α-cristobalite SiO2(101) with 4.9 single Si-OH groups per nm², reaction O-Zr(C5H5)(NMe2)2* + H → O-Zr(C5H5)(NMe2)* + HNMe2 (ligand's removal by a hydrogen atom; following O-H* + ZrCp(NMe2)3 → O-Zr(C5H5)(NMe2)2* + HNMe2; the grafted Zr is bonded to one O of the surface), 1.63 nm² cell by RPBE//r²SCAN+rVV10 (remark: not checked against measurements; other bonds change too) => activation energy of the reverse reaction starting from the adsorbed products 1.16 eV, energetic span of the reaction path, desorption included (largest rise from any state to a later one) 0.20 eV
oxygen vacancy near the a-Al2O3/a-InGaZn4O7 interface, 0.2 Å into the amorphous InGaZn4O7 from interface 2, total charge 0, reaction: the O vacancy + H2 → 2 H on its cations by HISS (remark: one path at one site in one model; an end point may not be fully relaxed; the path dips below its end; not checked against measurements) => activation energy of the reverse reaction 0.75 eV, total-energy change from initial to final state 0.07 eV
an O vacancy near the interface of monoclinic HfO2(001) on amorphous SiO2, 2.2 Å into the amorphous SiO2 from interface 1, total charge +1, reaction: among the atoms of Si-H-Si, a step that breaks Hf-O, Hf-O, Si-O, Si-O and Si-H and forms Si-Si and O-H by r2SCAN (remark: one path at one site in one model; a more direct path may be much lower; may include a change elsewhere in the stack; the products have a lower arrangement; not checked against measurements) => activation energy of the reverse reaction 1.14 eV
near-interface V_O in a HfO2/SiO2/Si(001) heterostructure, 0.3 Å into the Si from interface 1, the upper (001) face of Si against SiO2, total charge 0, reaction: among the atoms of Si-Si + HCl, a step that breaks Si-Si, Hf-Cl and O-H and forms Si-H, Si-Cl and Si-H by r2SCAN (remark: one path at one site in one model; a more direct path may be much lower; an end point may not be fully relaxed; more than one step, with one saddle converged; the path dips below its end; not checked against measurements) => activation energy of the reverse reaction 0.78 eV
Si(100)(2×1)-H, one H atop each dimer atom, etch step (*Ge)2(*SiH)SiH + H2O2(g) → (*Ge)2SiH(OH) + *SiH(OH) (H2O2 breaking the Si-Si dimer bond; Ge in place of two of the site's Si neighbours), 1.18 nm² cell by RPBE//r²SCAN+rVV10 (remark: r2SCAN+rVV10 missed its lab check on barriers; a higher saddle may lie on the way; a lower path may exist; its electronic state is in doubt; other bonds change too; the etchant has already bound at the start; the saddle covers only part of the step; the saddle may be that of another motion) => Ea,rev 5.06 eV
a Si dangling bond (backed by two O and one Si) near the interface of SiO2 on Si(001) (model 2), 0.9 Å into the amorphous SiO2 from interface 1, total charge 0, reaction: Si-H + HF → Si-F + H2 by HISS (remark: one path at one site in one model; not checked against measurements) => activation energy of the reverse reaction 2.79 eV
Ru(0001) with a terrace F coverage of 1.0 nm⁻², etch step *RuO3 + *F → RuO3F(g) (the Ru is an adatom, and takes F from the terrace), 1.01 nm² cell by RPBE//r²SCAN+rVV10 (remark: not checked against measurements; a structure isn't fully relaxed; its electronic state is in doubt; other bonds change too) => Ea,rev (from the adsorbed products) 0.17 eV
an O vacancy near the interface of SiO2 on Si0.75Ge0.25(001) strained to Si, 2.0 Å into the amorphous SiO2 from interface 1, total charge 0, reaction: Si-Si + H2 → Si-H + H-Si by RPBE (remark: one path at one site in one model; may include a change elsewhere in the stack; not checked against measurements) => activation energy of the reverse reaction 2.14 eV
near-interface Si dangling bond with two C and one N back-bonds at nitrided SiO2 on 4H-SiC(11-20), 0.6 Å into the 4H-SiC from interface 1, total charge 0, reaction: Si• + HF → Si-F + H by LC-ωPBE (remark: one path at one site in one model; the products have a lower arrangement; not checked against measurements) => activation energy of the reverse reaction 1.17 eV, total-energy change from initial to final state -0.37 eV
AlN(0001), with three F for every four top Al atoms, etch step *AlF + *N + HF(g) + H2O(g) → *AlF-F + *N-H + H2O(g) (HF splitting its H-F bond over AlF and N, with H2O as the proton's relay), at a site with one N that starts bonded to Al at 1.91, Al at 1.93, Al at 1.94 and Al at 1.95 Å, 1.00 nm² cell by HSE06-D3(BJ)//r²SCAN+rVV10 (remark: not checked against measurements; a higher saddle may lie on the way; a lower path may exist; other bonds change too; the polar slab has an unscreened field; the product isn't quite the equation's; the saddle covers only a later part of the step; the saddle covers only part of the step) => reverse barrier height measured from the adsorbed product state 1.80 eV
an O vacancy near the interface of amorphous Al2O3 on amorphous In3GaZn2O8, 2.1 Å into the amorphous Al2O3 from interface 2, total charge +2, reaction: H in the O vacancy + H on a nearby anion → the vacancy + H2 by HISS (remark: one path at one site in one model; not checked against measurements) => activation energy of the reverse reaction 0.91 eV
a Ge dangling bond (backed by three Ge) near the interface of GeO2 on Ge(001), 0.9 Å into the Ge from interface 1, total charge +1, reaction: Ge-H + H in a bond of the channel → bare Ge + H2 by r2SCAN (remark: one path at one site in one model; an end point may not be fully relaxed; more than one step, with one saddle converged; the path dips below its end; a lower spin state wasn't relaxed; not checked against measurements) => activation energy of the reverse reaction 0.91 eV
Cl-terminated Si0.5Ge0.5(100)-(2×1) surface with one Cl per dimer atom, etch step (*Ge)(*Si)SiCl2 + HCl(g) → (*Si)SiCl3 + *GeH (HCl breaking the Si-Ge back bond; once the site has reacted with 1 HCl), 1.22 nm² cell by r²SCAN+rVV10 (remark: this method missed its lab check on barriers; includes the strain of a crowded layer; one random arrangement of the alloy; other bonds change too) => Ea,rev 0.77 eV
normal In-O bond near the interface of a-Al2O3 on a-InGaZnO4, 2.0 Å into the amorphous InGaZnO4 from interface 1, total charge 0, reaction: In-O + NH3 → In-NH2 + H-O by RPBE (remark: one path at one site in one model; the bonds that change differ from those named; an end point may not be fully relaxed; more than one step, with one saddle converged; the path dips below its end; not checked against measurements) => activation energy of the reverse reaction 0.61 eV
oxygen atom at a regular site near the amorphous HfO2/amorphous In2O3 interface, 1.6 Å into the amorphous In2O3 from interface 2, total charge +1, reaction: O-H → H on another O, sought towards the channel's middle by HISS (remark: one path at one site in one model; not checked against measurements) => activation energy of the reverse reaction 0.63 eV
Si4O5N2/Si(001) interface, Si dangling bond (backed by three Si, a model of the Pb1 centre) near the interface, 1.0 Å into the Si from interface 2, total charge 0, reaction: Si• + H2O → Si-OH + H by RPBE (remark: one path at one site in one model; the bonds that change differ from those named; the released atom ends up bonded, not free; not checked against measurements) => activation energy of the reverse reaction 0.39 eV